{"formula": "GaBF₄", "sg": "I4̄2m, no. 121", "xc": "r2SCAN", "CBM effective mass [m_e]": 0.86}
{"formula": "ScZn3GaO6", "sg": "R3m", "xc": "LDA", "CBM effective mass [m_e]": 0.29}
{"formula": "K2Sb2SSe3", "sg": "P1", "xc": "PBEsol", "CBM effective mass [m_e]": 0.37}
{"formula": "Rb₃WO₃F₃", "sg": "R3, no. 146", "xc": "r2SCAN", "CBM effective mass [m_e]": 2.74}
{"formula": "RbC₂N₂Br", "sg": "C2/m, no. 12", "xc": "TASK", "CBM effective mass [m_e]": 1.93}
{"formula": "potassium copper selenide (KCu₃Se₂)", "sg": "P3̄m1, no. 164", "xc": "r2SCAN", "CBM effective mass [m_e]": 0.38}
{"formula": "lithium tin selenide (Li₂SnSe₃)", "sg": "Imm2, no. 44", "xc": "r2SCAN", "remark": "doubtful", "CBM effective mass [m_e]": 0.28}
{"formula": "ordered Mg₀.₇₅Hg₀.₂₅Te", "sg": "Pm, no. 6", "xc": "PBEsol", "CBM effective mass [m_e]": 0.12}
{"formula": "potassium calcium scandium fluoride (KCaScF₆)", "sg": "P6̄, no. 174", "xc": "r2SCAN", "remark": "doubtful", "CBM effective mass [m_e]": 7.69}
{"formula": "NaCl-type sodium bromide", "case": "under uniaxial strain of +1% in the [110] direction", "xc": "LDA", "CBM effective mass [m_e]": 0.29}
{"formula": "Al₃PAsSb", "sg": "Imm2, no. 44", "xc": "rSCAN", "remark": "doubtful", "CBM effective mass [m_e]": 0.34}
{"formula": "strontium scandium silver telluride (SrScAgTe₃)", "sg": "Cmcm, no. 63", "xc": "r2SCAN", "CBM effective mass [m_e]": 0.68}